Computed values

r²SCAN run on CeOsSi3 (space group I4mm), (100) surface, 12.5 Å film finished: D(E) averaged from about 0.2 eV below to about 0.2 eV above E_F = 0.859 states/eV per atom
WC run on Ge2Si (space group C2), (001) surface, 12.1 Å film, hydrogen-capped finished: electron affinity = 3.73 eV
r²SCAN run on In3NSb2 (space group I-4m2), (100) surface, 4.2 Å film finished: average nearest-neighbor distance = 2.446 angstrom, z_max − z_min of the slab's atomic positions = 4.310 angstrom, shortest interatomic contact = 2.053 angstrom
GGA-PBEsol run on Ba1 P2 S8 Ti1 (space group P-3, No. 147), neutral Cu at an interstitial site, supercell of 36 atoms (remark: doubtful: the moment doesn't fit the electron count, so bands are partly filled on this k-mesh) finished: cell spin magnetic moment = 0.838 Bohr magnetons, maximum site-projected spin moment = 0.188 Bohr magnetons
optB88-vdW run on chalcopyrite CuInTe2, Cd-for-In substitution, 1/8 substitution (remark: doubtful: it includes the strain energy of another functional's geometry) finished: substitutional energy = 0.12 eV
HSE run on Cu5Ge (space group C2/m), neutral Ge-on-Cu antisite (site 2 of 3), 36-atom cell finished: D(E) averaged from about 0.4 eV below to about 0.4 eV above E_F = 0.221 states/eV per atom
LDA run on Cs1 Hf1 Te2 (space group R3m, No. 160) finished: D(E) averaged from about 0.4 eV below to about 0.4 eV above E_F = 0.513 states/eV per atom
HSE run on α-B (space group R-3m, No. 166), substitutional P impurity (7-fold site), 1/48 substitution finished: theoretical widest gap in the density of states around E_F = 1.539 eV, theoretical energy gap between occupied and unoccupied states = 1.539 eV [expt.: undoped B (phase not stated): band gap 1.55 eV (298 K)]
r²SCAN+D3(BJ) run on Nb2 Pt3 S6 Se4 (space group P3m1, No. 156), neutral Pt antisite on the S site (site 3 of 6), supercell of 45 atoms finished: average outward movement of the atoms coordinating the defect site = -0.091 angstrom, largest displacement of a host atom = 0.245 angstrom
GGA-PBEsol run on ordered Mg0.5Zn0.5S (space group P-4m2, No. 115), +1.5% biaxial strain in the (001) plane finished: unit cell dimension a = 3.940 angstrom, c-axis length = 5.423 angstrom
r²SCAN run on Rh1 Sn4 (space group Ccce, No. 68) finished: unit cell dimension a = 6.321 angstrom, b = 11.75 angstrom, c-axis length = 6.273 angstrom, ρ_calc = 8.234 g/cc, average nearest-neighbor distance = 2.752 angstrom, shortest interatomic contact = 2.752 angstrom
r²SCAN run on As4 Zr7 (space group P-1, No. 2), Bi-for-As substitution (site 4 of 4), 1/16 substitution finished: unit cell dimension a = 3.723 angstrom, b = 8.381 angstrom, c-axis length = 15.18 angstrom, average bond length at the dopant site (8 nearest neighbors) = 2.942 angstrom, volume change per atom = 1.354 %